DFT results

| formula | symmetry | method | ΔE_mix vs. Imm2 ScIn3AlN5 and Imm2 GaIn3AlN5 [meV per atom] |
|---|---|---|---|
| ScGaIn6Al2N10 | C2 | DFT-PBEsol | 2.502 |